Computed values

A Rh interstitial defect (Rh_i) in 4H-SiC (4H polytype, charge 0, spin 1/2, about C1 symmetry, nucleus: Si with 3 C at 1.84 to 1.99 Å and 1 Rh at 2.14 Å, 2.66 Å from the atom with the most spin) was studied in HSE06 (remark: the isotropic part lacks core polarization), where its isotropic ²⁹Si hyperfine coupling a equals -21.8 MHz and its axial ²⁹Si hyperfine coupling b (A∥ = a + 2b) equals -4.99 MHz.